DFT results

Within r2SCAN, Ba2GdSbO6 double perovskite is found to have a D_calc of 7.04 g/cc, an energy relative to competing phases of -99 meV per atom and a cohesive energy of the solid of 5.67 eV/atom. When it is measured, the density is 7.054 g/cm³.